First-principles data

formula; symmetry; functional; bulk modulus K [GPa]
Mo₂RuB₂; No. 128; r²SCAN; 332
BaCrP₂O₇; No. 2; r2SCAN+U; 61
Zr2Te; C2/m; r²SCAN; 70
NbTe3; Cmcm; r2SCAN+D4; 40
rhodium silicide; No. 62; r²SCAN; 212
Zr₅Te₄; No. 87; r²SCAN; 72
Ti3Sn7O20; Cmmm; r2SCAN+rVV10; 221
Sc2CuSi; P21/m; r²SCAN; 96